Simulation summary

Formula & Symmetry & Theory & Remark & Highest phonon wavenumber at q = 0 (without LO–TO splitting) [1/cm] \\
\hline
ReS2Se2Ta & P3m1, no. 156 & HSE06+D3(BJ) & without LO-TO splitting & 406 \\